DFT results

formula	symmetry	system	method	remark	off-centre shift of copper relative to the lattice site [Å]
diamond cubic Si	Fd-3m	Cu on Si's site, charge -1	DFT (r2SCAN)	rough, as its electronic state depends on the k-points	0.04